Computed values

A kink in the A step (close-packed, with a square microfacet) on the (111) surface of Pt (space group Fm-3m) (unreconstructed, from the vicinal (15 13 23) surface with kinks 12.5 Å apart and terraces 9.1 Å wide) was studied in r2SCAN+rVV10 on rescaled PBEsol geometries (remark: this method missed its lab check; run without spin, though a magnetic state lies lower), where its mean distance between thermal kinks (estimated at 25 °C for independent kinks) equals 130 nm.
A kink in the B step (close-packed, with a triangular microfacet) on the (111) surface of cubic Cu (space group #225) (calculated on vicinal (13 15 7) with 7.3 Å wide terraces and a kink–kink distance of 8.8 Å, no reconstruction) was studied in LDA on rescaled PBEsol geometries (remark: the same calculation in r2SCAN+rVV10 missed its lab check; not converged with the slab's thickness or the k-mesh), where its mean distance between thermal kinks (estimated at 25 °C for independent kinks) equals 77 nm.
Within LDA on rescaled PBEsol geometries, a kink in the step along [1-10] on the (110) surface of cubic Rh (space group #225) (calculated on vicinal (15 17 -3) with 10.1 Å wide terraces and a kink–kink distance of 8.0 Å, no reconstruction) (remark: the same calculation in r2SCAN+rVV10 missed its lab check; not converged with the slab's thickness or the k-mesh) is found to have a mean distance between thermal kinks (estimated at 25 °C for independent kinks) of 14000 nm, a mean distance between thermal kinks (estimated at 200 °C for independent kinks) of 200 nm and a mean distance between thermal kinks (estimated at 400 °C for independent kinks) of 23 nm.